According to optB88-vdW//rev-vdW-DF2, CH₃CH₂CH₃ on the (001) face of Al/Cu-terminated η2-CuAl in the b < c < a setting (remark: the same calculation in rev-vdW-DF2 missed its lab check on binding energies) has a harmonic free energy of adsorption at 10 Pa (200 °C) of 0.68 eV, a harmonic free energy of adsorption at 10 Pa (300 °C) of 0.89 eV and a harmonic free energy of adsorption at 10 Pa (400 °C) of 1.09 eV. At the rev-vdW-DF2 level, AlCl₂F adsorbed on the ZrAl₃(110) surface, D0₂₃ structure, Al-terminated (remark: this method missed its lab check on binding energies) shows a harmonic free energy of adsorption at 10 Pa (200 °C) of -1.00 eV, a harmonic free energy of adsorption at 10 Pa (300 °C) of -0.74 eV and a harmonic free energy of adsorption at 10 Pa (400 °C) of -0.48 eV. At the rev-vdW-DF2 level, AlH₃/NiAl(100) (Al-terminated) (remark: this method missed its lab check on binding energies) shows a harmonic free energy of adsorption at 10 Pa (200 °C) of -1.60 eV, a harmonic free energy of adsorption at 10 Pa (300 °C) of -1.34 eV and a harmonic free energy of adsorption at 10 Pa (400 °C) of -1.08 eV. At the r²SCAN+rVV10//rev-vdW-DF2 level, Ir(100) with adsorbed HCHO (remark: the same calculation in rev-vdW-DF2 missed its lab check on binding energies) shows a harmonic free energy of adsorption at 10 Pa (200 °C) of -0.57 eV, a harmonic free energy of adsorption at 10 Pa (300 °C) of -0.30 eV and a harmonic free energy of adsorption at 10 Pa (400 °C) of -0.04 eV.